## Ho8Cr7O28(NO4) (I222, orthorhombic)
HSEsol results
ΔHf: -2.54 eV atom⁻¹

## Ba2PdGa (R3m)
rev-vdW-DF2 results
calculated Eg: 0.00 eV

## TiAl4C4 (P-3m1), (0001) surface
RPBE results
ΔE_H (RPBE): -0.29 eV

## ordered Mg0.875Cd0.125GeAs1.5P0.5 (P1, triclinic)
r2SCANh results
calculated Eg: 1.84 eV

## VMoSe2S2 (P-6m2, hexagonal)
r2SCAN+rVV10 results
remark: the magnetic order is undecided
total magnetic moment per atom: 0.17 μB per atom

## Nb8Fe (Fmmm, orthorhombic)
DFT-r2SCAN results
theoretical density: 8.53 g/cc
energy relative to the most stable decomposition products: 55 meV per atom
cohesive energy Ec: 6.19 eV atom⁻¹
electronic density of states at the Fermi level N(EF): 1.07 per eV per atom

## Hf3N (R-3c), (11-23) surface
the study of adsorption in HSE06+D4 (starting from r2SCAN's structures) results
H adsorption energy (HSE06+D4): -1.59 eV

## Zr2As3Se (P4mm)
DFT-PBEsol results
total magnetic moment per atom: 0.00 μB per atom

## Al6Ge5 (R-3c, rhombohedral)
DFT-r2SCAN results
ΔHf: 0.04 eV atom⁻¹

## (10-12)-oriented Ta5N6 surface (P6_3/mcm, hexagonal)
DFT-r2SCAN results
r2SCAN E_ads(H2O, molecular): -1.27 eV

## ordered AgAlSe1.5S0.5 (C2, monoclinic), Sb substitutional on S
the study of a defect (r2SCAN, against HSE06's band edges) results
defect formation energy at mid-gap under the most favorable growth conditions: 1.65 eV
ΔHf of the defect at EF = E_VBM + Eg/2 on its energetically preferred site, in its most favorable growth limit: 1.65 eV

## Heusler LuPd2In (Fm-3m), (111) surface
DFT-r2SCAN results
E_vac − EF: 4.38 eV